First-principles data

| Crystal | Case | Functional | Remark | Vibrational frequency in the harmonic approximation [cm-1] |
|---|---|---|---|---|
| hydroxylated (101) face of α-cristobalite SiO2 with 4.9 OH nm⁻² present as single silanols | band of the bend of OH bonded to B (mixed with the Si-O stretch of O bonded to B and Si; B-O stretch of O bonded to B and Si; the highest in wavenumber of 3 such; one mode per cell) at the reacting site before the step B-O-H* + Hf(NMe2)4 → B-O-Hf(NMe2)3* + HNMe2 (earlier: BCl3 binds at O-H and loses Cl as HCl, then H2O replaces the grafted group's Cl with OH, releasing HCl (twice)), cell area 1.6 nm² | DFT (PBEsol) | such values missed their lab check in r2SCAN+rVV10 | 1070 |